Computed values

Compound & Theory & Remark & log10 of the doping limit per cubic centimeter \\
\hline
Be-doped BP (10^19 cm⁻³) grown at 1100 °C with an anion share of 0.35 & HSE (25% exact exchange, 33% in cubic BN) defect energies in mass action & in holes, at the solubility limit & 18.72 \\
germanium containing 10^20.11 gallium atoms per cm³ and grown at 800 °C & our DFT code (r2SCAN) & in holes, at the solubility limit & 20.88 \\
Li-doped ZnTe (10^19.4 cm⁻³) grown at 300 °C with an anion share of 1 & our DFT code (r2SCAN) & in holes, at the solubility limit & 19.34 \\
crystal of SnS with sodium doping of 10^19.6 per cm³, thermally annealed at 350 °C following 500 °C growth at anion share 1 under hydrogen at 10^−4 bar & our DFT code (r2SCAN) & hydrogen from H2 or its compound with the anion, whichever gives it the lower chemical potential; in holes, at the solubility limit & 20.48 \\
4H-SiC:Al ([Al] = 10^20.3 cm⁻³, growth temperature 2200 °C, anion share 1) & VASP (PBEsol with hybrid band edges) & in holes, at the solubility limit & 18.02 \\
Be-doped GaAs (10^17.5 cm⁻³) grown at 750 °C with an anion share of 0.8 & HSE (33% exact exchange) defect energies in mass action & in holes, at the solubility limit & 19.37 \\
Na-doped SnSe (10^19.35 cm⁻³) grown at 460 °C with an anion share of 1 & HSE (33% exact exchange) defect energies in mass action & in holes, at the solubility limit & 19.48 \\
Be-doped BAs (10^18.8 cm⁻³) grown at 865 °C with an anion share of 0.5 & HSE (25% exact exchange, 33% in cubic BN) defect energies in mass action & in holes, at the solubility limit & 18.93 \\